At the r2SCAN level, the As_Si–O_i pair in α-quartz SiO2 in P3_221, No. 154 (charge -1, atom: O with 1 Si at 1.70 Å and 1 As at 1.79 Å, part of the defect) shows a ground-state partial charge on oxygen from Bader analysis of -1.37 e and a change in O Bader charge relative to the perfect crystal of 0.25 e.